Computed values

Formula & Symmetry & System & Theory & Remark & Result \\
\hline
CrFe₃Ta₄ & I4/mmm & - & PBEsol & - & electronic density of states near the Fermi level (within about 0.4 eV) 0.798 states/eV per atom; spin polarization near the Fermi level 39.19 %; largest atomic spin magnetic moment 1.003 μ_B \\
Al₂Ni₈P & Immm & +1.2% [100] uniaxial strain & PBEsol & - & electronic density of states near the Fermi level (within about 0.4 eV) 0.739 states/eV per atom; strain energy 1.377 meV atom⁻¹; uniaxial tensile stress (negative in compression) 3.408 GPa \\
FeLuSi & Pnma & - & HSE06 & - & electronic density of states near the Fermi level (within about 0.4 eV) 0.631 states/eV per atom \\
Ag₈Ti₅V & Cmmm & +1.2% equibiaxial strain in (001) & PBEsol & not the ground state & electronic density of states near the Fermi level (within about 0.4 eV) 0.737 states/eV per atom; spin polarization near the Fermi level 14.83 %; largest atomic spin magnetic moment 2.017 μ_B; strain energy 3.851 meV atom⁻¹; mean in-plane normal stress in the tension-positive convention 3.020 GPa \\
Ag₂Au₈NbTa & P4/mmm & +1.5% [001] uniaxial strain & rMS-RPBEl & - & electronic density of states near the Fermi level (within about 0.4 eV) 0.454 states/eV per atom \\
Ag₃Au₃CuIn₅ & P3m1 & - & N12 & - & electronic density of states near the Fermi level (within about 0.4 eV) 0.381 states/eV per atom \\
Ag₄Co₂Ni₅ & Cm & - & HSE06 & - & electronic density of states near the Fermi level (within about 0.4 eV) 0.266 states/eV per atom; spin polarization near the Fermi level -19.07 %; largest atomic spin magnetic moment 2.091 μ_B \\
Al₈CN₄S₂Si & Amm2 & -4.5% [100] uniaxial strain & r2SCAN & - & electronic density of states near the Fermi level (within about 0.4 eV) 0.100 states/eV per atom; strain energy 16.41 meV atom⁻¹; uniaxial tensile stress (negative in compression) -7.689 GPa \\
Ag₃SnTe₄ & Pmn2₁ & - & PBEsol & - & electronic density of states near the Fermi level (within about 0.4 eV) 0.449 states/eV per atom \\
Ge₃Hf₈Ni & P422 & [100]–[001] shear strain: +3% & r2SCAN & - & electronic density of states near the Fermi level (within about 0.4 eV) 0.741 states/eV per atom; strain energy 4.262 meV atom⁻¹; σ_shear 2.479 GPa \\
CoNiSi₂Zr & F222 & - & r2SCAN+rVV10 & - & electronic density of states near the Fermi level (within about 0.4 eV) 0.623 states/eV per atom \\
As₈Hf₃Sc₅ & R3̄m & - & r2SCAN & - & electronic density of states near the Fermi level (within about 0.4 eV) 0.322 states/eV per atom \\